compound; symmetry; case; method; remark; result; expt.
ScHf4Ga4Sb; Pmmn; -; DFT-r2SCAN; -; "modulus of elasticity in shear 67 GPa; Young's modulus (Y) 166 GPa"; -
NiK2S2; Immm; -; DFT-r2SCAN; -; electronic dielectric permittivity εel (r2SCAN meta-GGA) 5.12; -
Nb2SrO6; P63/mcm; -; r2SCAN, of the electrons alone; -; "refr. index 2.025; n_max − n_min 0.378"; -
Ba3Mg2C6O16; P-1; -; DFT-r2SCAN; -; average volume per atom 12.5 Å^3/atom; -
YGeSi; Cmcm; -; r2SCAN+rVV10; -; average volume per atom 20.6 Å^3/atom; -
SiAs2O5; I-4; -; DFT-r2SCAN; -; magnetic moment per atom 0.00 μB/atom; -
AuRu2Mn6; I4/mmm; -; DFT-r2SCAN; -; E_f -0.18 eV atom⁻¹; -
RbHoS2; R-3m; -; r2SCAN+rVV10; 4f levels left out; calculated band gap Eg 2.64 eV; -
MoVCaO6; Cm; -; DFT-r2SCAN; -; bulk modulus 103 GPa; -
FeMgNaF6; P-31c; -; r2SCAN+U; -; average volume per atom 11.5 Å^3/atom; -
scheelite-type HfSiO4; I41/a; -; DD-r2SCANH with spin-orbit coupling; -; DD-r²SCANH Eg(min. direct) − Eg(fundamental) 0.15 eV; -
Al4Pd8Ca; I4/mmm; -; DFT-PBE; -; calculated band gap Eg 0.00 eV; -
Sn4NdSb4; P3m1; -; DFT-PBEsol; -; average volume per atom 29.7 Å^3/atom; -
RbBi2F7; P-3m1; -; r2SCAN+rVV10; -; average volume per atom 15.2 Å^3/atom; -
Mn2S6O21; R3; transition: Curie; r2SCAN fit to orders, Monte Carlo; -; TC (energy-mapping method) 28 K; -
BeTa3B5; R32; -; DFT-r2SCAN; -; average volume per atom 9.3 Å^3/atom; -
RuCoSr2O6; C2/m; double counting: following, kelvin: 600; PBEsol+DMFT at 600 K; -; magnetic-ion share of the DOS at whichever edge of that gap has the smaller share 9 %; -
Zr3Al; Pm-3m; (111) surface; DFT-r2SCAN; -; workfunction 4.11 eV; -
CaMg2Sb2; P-3m1; -; DFT-r2SCAN; -; "ρ_calc 3.87 g/cm^3; signed distance to the hull of all other phases (positive above) -98 meV atom⁻¹; E_coh 3.01 eV atom⁻¹"; density 3.95 g/cm³ (Al2CaSi2 type, direct density measurement)
Nd2AgCsTe4; Cmcm; -; DFT-PBE; -; "ρ_calc 5.83 g/cm^3; signed distance to the hull of all other phases (positive above) 11 meV atom⁻¹"; -
CoMn2Ge2; Pmma; -; DFT-r2SCAN; -; "ρ_calc 7.29 g/cm^3; E_coh 3.96 eV atom⁻¹; density of states at the Fermi energy 0.422 per eV per atom"; -
Pd4Rb7O8; C2/m; -; DFT-r2SCAN; -; "maximum on-site magnetic moment 0.19 μ_B; net magnetization 0.03 T; magnitude of the spin polarization at the Fermi level 53 %; FM stabilisation energy against the most favourable competing order 0.0 meV per magnetic atom"; -
Fe3(H2PO4)(PO4)(OH)5·H2O; Cm; -; r2SCAN+U+rVV10; -; signed distance to the hull of all other phases (positive above) 41 meV atom⁻¹; -
BaNaSb; P63/mmc; -; DFT-r2SCAN; -; average volume per atom 35.2 Å^3/atom; -